triclinic FeGe(BO3)2 (space group P-1, no. 2) | r2SCAN+U | elastic constant (C11): 409 GPa | elastic constant (C12): 138 GPa | elastic constant (C13): 95.6 GPa | elastic constant (C22): 391 GPa | elastic constant (C23): 95.7 GPa | elastic constant (C33): 226 GPa
Ho(C2O4)F·4H2O (space group C2/c) | r2SCAN+rVV10 shifted to the HSE06 gap | refractive index at 589 nm (at 30° from c): 1.46 | refractive index at 589 nm (along b): 1.53 | refractive index at 589 nm (at 12° from a): 1.55